Computed values

Crystal  Symmetry  System  Theory  Remark  Result
hexagonal Ti2InN  P6_3/mmc  neutral point defect V_{In}, In-rich  r2SCAN  -  defect formation enthalpy ΔHf 1.71 eV
cubic YMgCu4  F-43m  manganese dissolved at low concentration  r2SCAN  it replaces Mg; with a chemical potential of -0.33 eV for the replaced atom  enthalpy of solution from the pure element 0.10 eV
tetragonal Ca3PdAg2  P4/mmm  (103) face, Ca3PdAg2-terminated, with Ca3PdAg2 beneath  r2SCAN  -  surface energy σ 0.66 J m-2
orthorhombic Mg2Al4Si5O18  Cccm  point defect V_{O}, 16m site at (0.08, 0.06, 0.15)  r2SCAN with HSE06 band edges  -  (0/2+) CTL above the VBM 3.00 eV; (0/2+) CTL below the CBM 3.73 eV
orthorhombic CrCoP  Pnma  neutral point defect V_{Cr}, Cr-rich  r2SCAN  -  defect formation energy (no ionic relaxation) 0.86 eV; net moment change -3.2 Bohr magnetons
wurtzite gallium(III) nitride  -  aluminum–vacancy pair moving on the gallium sublattice, charge state -3  RPA+ on r2SCAN's orbitals  this method missed its lab check  hopping barrier within the (0 0 1) plane 2.17 eV
AgCuGa2O4  P-6m2  Ag vacancy, in the growth that favours it most  r2SCAN with HSE06 band edges  further charges may be stable  formation energy for EF in the middle of the band gap 0.57 eV
Cu2O  Pn-3m  Mg on Cu's site next to N on O's site  HSE06  Mg_Cu–N_O(0) has rearranged away from the named sites  defect magnetic moment μ in the q = 0 state 0 Bohr magnetons